Computed values

unsupported (101) nanosheet comprising 2 cationic layers of t-Hf0.5Zr0.5O2 (P42/nmc), alternating Hf/Zr planes, 2 F substituting for each of 4 O per 45 Å² per side, indexed to a 3.6 × 3.6 × 5.2 Å cell
functional: r2SCAN+rVV10
remark: not checked against measurements; the film left that phase as it relaxed, and what it became depends on the search; the phase may yet survive in DFT
avg. bond length of surface F (bound to 1 cation): 1.87 Å
mean QTAIM charge of surface fluorine bonded to 1 cation: -0.64 e
average bond length d_avg of surface F coordinated to 2 metal atoms: 2.15 Å
mean Bader charge of 2-coordinate fluorine at the surface: -0.74 e
average bond length d_avg of surface F coordinated to 3 metal atoms: 2.21 Å
mean Bader charge of 3-coordinate fluorine at the surface: -0.77 e

free-standing HfO2 slab (parent phase: monoclinic P21/c, orientation: (111), cation layers: 8), F substituted for O at 2 F per O, 4 O replaced per 49 Å² on each face
functional: r2SCAN+rVV10
remark: not checked against measurements
avg. bond length of surface F (bound to 1 cation): 1.89 Å
mean QTAIM charge of surface fluorine bonded to 1 cation: -0.66 e
average bond length d_avg of surface F coordinated to 2 metal atoms: 2.14 Å
mean Bader charge of 2-coordinate fluorine at the surface: -0.74 e
average bond length d_avg of surface F coordinated to 3 metal atoms: 2.23 Å
mean Bader charge of 3-coordinate fluorine at the surface: -0.76 e

freestanding anatase (I41/amd) TiO2 (100) slab with 8 cation layers, 2×1 cell, with 2 × (O replaced by 2 F) on each face per 72 Å² cell
functional: r2SCAN+rVV10
remark: not checked against measurements
avg. bond length of surface F (bound to 1 cation): 1.75 Å
mean QTAIM charge of surface fluorine bonded to 1 cation: -0.58 e
average bond length d_avg of surface F coordinated to 2 metal atoms: 1.99 Å
mean Bader charge of 2-coordinate fluorine at the surface: -0.71 e
average bond length d_avg of surface O coordinated to 2 metal atoms: 1.83 Å
mean Bader charge of 2-coordinate oxygen at the surface: -1.02 e

Pca2_1 ZrO2 (111) slab in vacuum (5 cation layers), c as polar axis, positive polar surface decorated with F⁻ and negative one with H⁺, areal density 1 per 46 Å² each
functional: r2SCAN+rVV10
remark: not checked against measurements
mean bond length of F bound to 1 cation (at the polarization's positive face): 1.97 Å
mean Bader charge of F bound to 1 cation (at the polarization's positive face): -0.74 e
⟨M–O⟩ bond length of 2-coordinated O at the positive polar (P⁺) termination: 2.00 Å
mean QTAIM charge of O with 2 nearest-neighbour cations at the polarisation's positive face: -1.25 e
⟨M–O⟩ bond length of 3-coordinated O at the positive polar (P⁺) termination: 2.18 Å
mean QTAIM charge of O with 3 nearest-neighbour cations at the polarisation's positive face: -1.33 e

free-standing α-Ga2O3(0001) thin film (corundum, R-3c, 6 cation layers), HF adsorbed on both surfaces at 1 per 22 Å² each, indexed to lattice parameters 5.0, 5.0 and 13.4 Å
functional: r2SCAN+rVV10
remark: not checked against measurements
avg. bond length of surface F (bound to 1 cation): 1.75 Å
mean QTAIM charge of surface fluorine bonded to 1 cation: -0.72 e
average bond length d_avg of surface O coordinated to 3 metal atoms: 1.89 Å
mean Bader charge of 3-coordinate oxygen at the surface: -1.29 e
average bond length of surface OH bridging 3 metal atoms: 2.04 Å
⟨q_Bader⟩ of μ_3-OH at the surface: -0.64 e

free-standing α-Al2O3(11-20) thin film (corundum, R-3c, 6 cation layers), HF adsorbed on both surfaces at 2 per 36 Å² each, indexed to lattice parameters 4.8, 4.8 and 13.0 Å
functional: r2SCAN+rVV10
remark: not checked against measurements
avg. bond length of surface F (bound to 1 cation): 1.71 Å
mean QTAIM charge of surface fluorine bonded to 1 cation: -0.86 e
average bond length d_avg of surface F coordinated to 2 metal atoms: 1.85 Å
mean Bader charge of 2-coordinate fluorine at the surface: -0.88 e
average bond length d_avg of surface O coordinated to 3 metal atoms: 1.83 Å
mean Bader charge of 3-coordinate oxygen at the surface: -1.64 e